Calculated properties

Within PBEsol ΔSCF on r2SCAN+rVV10 geometries, a surface Co atom (bonded to 9 Co, and to C and O of the adsorbate; 0.1 Å above the adsorbate-free surface's top heavy atom) beside intact adsorbed acetone on Co(0001) (clean surface) (surface concentration Γ = 1.19 nm⁻²) (remark: its calibration, in a metal, may not carry over; about the mean of a spin-split line) is found to have a BE(Co 2p3/2) relative to the Fermi edge with single-line experimental calibration of 778.31 eV.

A Co atom (bonded to 7 C) of intact adsorbed CoCp(CO)2 on hydroxylated m-ZrO$_{2}$($\bar{1}$11) at a bridging OH coverage of 4.5 nm⁻² (surface concentration Γ = 0.75 nm⁻²) was studied in PBEsol ΔSCF on r2SCAN+rVV10 geometries (remark: its lab check passed, but had no case like this; its calibration, in a metal, may not carry over; less sure for a transition metal in a compound), where its Co 2p3/2 binding energy (referenced to the vacuum level of the adsorbate-free surface, calibrated to one measured line) equals 786.04 eV.